* PbI2, sheet: PBE (remark: without LO-TO splitting) top zone-centre optical mode 115 cm-1
* tetragonal SnSi5 in I-4m2, -3.6% uniaxial strain along [100]: GFN1-xTB (tight binding) strain energy E_s 10.68 meV/atom, tension-positive uniaxial stress -4.050 GPa
* orthorhombic TiVGe2Si2 in F222, +1.12% shear strain between [001] and [100]: PBEsol DOS within ~0.2 eV of E_F 0.354 states/eV per atom, strain energy E_s 0.647 meV/atom, shear component of the stress tensor 1.301 GPa
* tetragonal RuCuAl2 in P4/mmm: PBEsol single-crystal elastic constant C13 123.3 GPa, single-crystal elastic constant C33 249.2 GPa, single-crystal elastic constant C44 111.9 GPa, Poisson's ratio (Voigt–Reuss–Hill average) 0.270, longitudinal sound velocity v_l (polycrystalline) 6.480 km/s, transverse sound velocity v_t of the polycrystalline aggregate 3.638 km/s
* 3C-SiC in F-43m: LDA (remark: doubtful: it includes the strain energy of another functional's geometry) structural energy difference relative to the Pmm2 form -1080 meV/atom
* ZrSn2S6, sheet, +0.5% biaxial strain in its plane: HSE06@PBE calculated minimum direct energy gap 2.295 eV
* rhombohedral Zr2Rh4AlSb in R-3m, -1% biaxial strain in the (0001) plane: PBEsol V/N 16 Å³ per atom
* HfTi3O8 in C222, +1.5% uniaxial strain along [100]: LDA strain energy E_s 1.288 meV/atom, tension-positive uniaxial stress 2.377 GPa